Computed values

Q: What does DFT-r2SCAN give for nitrogen incorporated in place of oxygen in an amorphous In-Zn-O network (In-to-Zn ratio of 1 to 2) (on a fourfold-coordinated O site with Zn (1.95, 2.03 Å) and In (2.12, 2.51 Å) neighbors in the defect-free host) (remark: a learned potential made the glass; not checked against measurements, and a related check on crystals missed; a single hole may be bound too weakly; one site in one model; includes a lasting rearrangement of the glass)?
A: The (+/0) level's depth below the conduction band minimum is 0.34 eV and the (+/0) level relative to the valence band maximum is 0.77 eV.

Task: estimate the DFT-HSE06 result for a-InGaZnO (In:Ga:Zn = 1:2:1) with one O atom replaced by Cl (on O site, pre-defect bond distances to Ga/Zn/In = 1.85/1.94/2.27 Å) (remark: a learned potential made the glass; not checked against measurements; one site in one model).
Answer: (+/−) level's depth below the conduction band minimum -0.69 eV

Q: What does HSE06 (relaxed in HSE06) give for N on O's site in amorphous In-Ga oxide (In:Ga = 1:5) (at an O site originally bonded to Ga at 1.84 Å, Ga at 1.90 Å, Ga at 1.98 Å) (remark: a learned potential made the glass; not checked against measurements, and a related check on crystals missed; one site in one model)?
A: The (+/0) level's depth below the conduction band minimum is 0.88 eV and the (+/0) level relative to the valence band maximum is 2.35 eV.

Q: What does DFT-HSE06 give for V_O in a-In-Ga-O (In:Ga = 1:1) (structure 6, 180 atoms per cell) (remark: a learned potential made the glass; not checked against measurements; the RPA puts such levels lower in energy)?
A: The defect level +2/0 below E_C (positive = below the CBM), with each charge state at its minimum-energy site is -0.36 eV.